Computed values

A free-standing 2D crystal of Ga<sub>4</sub>N<sub>3</sub>Cl<sub>3</sub> (-1% uniaxial strain along the shortest lattice vector) was studied in PBE+D3(BJ), where its hole mass (harmonic mean over directions) equals 2.137 m_e.
Al<sub>4</sub>CdO<sub>7</sub> in C2/c, No. 15 (+2.4% [100] uniaxial strain) was studied in rSCAN (remark: doubtful), where its hole mass (harmonic mean over directions) equals 1.544 m_e.
Within rev-vdW-DF2, SeI2 in P42/mnm is found to have a hole mass (harmonic mean over directions) of 0.869 m_e.
Within DFT (PBE), Al<sub>8</sub>P<sub>7</sub>As in R3m, No. 160 (+1.5% biaxial strain parallel to (0001), zero out-of-plane strain) is found to have a hole mass (harmonic mean over directions) of 0.408 m_e, an energy relative to the unstrained cell of 5.655 meV/atom and a mean in-plane stress, positive in tension of 2.826 GPa.
Within DFT (PBE), HgBa<sub>2</sub>B<sub>2</sub>O<sub>6</sub> in R-3m, No. 166 (remark: doubtful) is found to have a hole mass (harmonic mean over directions) of 1.518 m_e.
Within DFT-LDA, Sn<sub>3</sub>Si<sub>5</sub> in C2/c, No. 15 (-2.4% [100] uniaxial strain) is found to have a hole mass (harmonic mean over directions) of 0.166 m_e, an energy relative to the unstrained cell of 5.516 meV/atom and a uniaxial stress, positive in tension of -3.107 GPa.
Ga<sub>3</sub>InAl<sub>2</sub>As<sub>6</sub> in P31m, No. 157 was studied in r2SCAN meta-GGA, where its hole mass (harmonic mean over directions) equals 0.179 m_e.
Within DFT-LDA, SnGeSe<sub>2</sub> in Pmc2<sub>1</sub>, No. 26 is found to have a hole mass (harmonic mean over directions) of 0.300 m_e.
Within DFT (PBEsol), ZnCd<sub>5</sub>S<sub>6</sub> in R3, No. 146 (under biaxial strain of -1% in the (0001) plane) is found to have a hole mass (harmonic mean over directions) of 0.340 m_e, an energy relative to the unstrained cell of 1.793 meV/atom and a mean in-plane stress, positive in tension of -1.040 GPa.
HfGeSi<sub>2</sub>O<sub>8</sub> in Pm, No. 6 (under biaxial strain of +3% in the (010) plane) was studied in optB86b-vdW, where its hole mass (harmonic mean over directions) equals 1.806 m_e.
Zn<sub>5</sub>HgSe<sub>6</sub> in Pm, No. 6 was studied in DFT (PBEsol), where its hole mass (harmonic mean over directions) equals 0.175 m_e.
Within AM05, AlGa<sub>6</sub>P<sub>3</sub>As<sub>4</sub> in R3m, No. 160 (+3% [11-20] uniaxial strain) is found to have a hole mass (harmonic mean over directions) of 0.162 m_e.
Ba<sub>2</sub>Na<sub>2</sub>H<sub>3</sub>F<sub>3</sub> in P-4m2, No. 115 was studied in DFT (PBEsol), where its hole mass (harmonic mean over directions) equals 2.019 m_e.
InGaS2 in P-6m2 was studied in PBEsol+D3, where its hole mass (harmonic mean over directions) equals 0.332 m_e.
Ta<sub>2</sub>CaLi<sub>2</sub>O<sub>7</sub> in I4/mmm, No. 139 (with the lattice vectors of Li<sub>2</sub>SrTa<sub>2</sub>O<sub>7</sub>) was studied in DFT (PBEsol), where its hole mass (harmonic mean over directions) equals 1.614 m_e.
Within DFT-LDA, GaB<sub>3</sub>N<sub>2</sub>P<sub>2</sub> in P3m1, No. 156 is found to have a hole mass (harmonic mean over directions) of 0.958 m_e.